Computed values

L12 Cu3Al [No. 221]; EAM (force field); Debye temperature Θ_D from the average sound velocity: 398.8 K
Zr6CN5 [P-3m1], S substituting for N (site 2 of 3), 5% S; r²SCAN; length of lattice vector a: 3.282 Å; cell length c: 16.05 Å; mean dopant-site bond length (CN = 6): 2.486 Å; relative change in volume per atom: 1.898 %
diantimony triselenide [No. 62]; B3LYP; calculated largest gap near E_F: 1.752 eV; calculated occupied-unoccupied gap: 1.752 eV [observed: band gap 1.2 eV (orthorhombic, 0 K, approximate)]
Bi2Se2Te, neutral Se-on-Te antisite in a sheet, 35-atom cell; rSCAN; electron affinity: 5.0 eV
cubic double perovskite barium yttrium niobate (110), 12.0 Å film; r²SCAN; ionization potential (IP): 5.4 eV
AlInCdO4 [No. 74]; revPBE+D3(BJ) (remark: doubtful); hole effective mass (harmonic mean over directions): 1.419 m0
ZrHf3SSe7 [No. 8]; PET-MAD-S 1.6+D3(BJ) (machine-learned potential); bulk modulus K: 33 GPa
Ga2NAs [P3m1], (11-20) surface, 7.3 Å film; RPBE (remark: doubtful: it includes the strain energy of another functional's geometry); specific surface energy: 0.0 J/m2
AlKTe2 [No. 140], Ge_Al, under -2% of biaxial strain in the (001) plane, 1 in 8; GGA-PBEsol; substitutional energy: 1.5 eV
carborundum [No. 139], B_C, under +2% of biaxial strain in the (001) plane, 1 in 16; LDA; substitutional energy: 0.9 eV
NiCo4Si10 [No. 12], neutral V_Si (site 3 of 5), 45-atom cell; GGA-PBE; average outward movement of the atoms coordinating the defect site: -0.114 Å; maximum displacement of a host atom from its unrelaxed position: 0.138 Å
Cu3Ni2 (100) [No. 12], 10.8 Å film; LDA (remark: doubtful); mean density of states in a window of roughly ±0.2 eV centred on E_F: 0.929 states/eV per atom